compound & space group & case & method & remark & ²⁷Al Fermi contact coupling A_iso [MHz] & b(²⁷Al) = (A_∥ − A_iso)/2 [MHz] \\
\hline
α-Al2O3 & R-3c & interstitial C, charge +1, spin 1/2, about C1 symmetry, nucleus: Al with 6 O at 1.84 to 2.03 Å, 2.5 Å from the atom with the most spin & DD-PBE0 on HSE06 geometries & this charge is never the stable one; the isotropic part lacks core polarization & 16.8 & 1.41 \\
2H-AlN & - & O dopant on a N site next to an Al monovacancy, charge +1, spin 3/2, about Cs symmetry, nucleus: Al with 4 N at 1.87 to 1.88 Å, 1.88 Å from the atom with the most spin, mean of 2 alike, the lower in isotropic coupling's size of 2 such & r2SCAN on HSE06 geometries & a state with opposed spins is lower; the ground state is unsure; the isotropic part lacks core polarization & -9.70 & 0.29 \\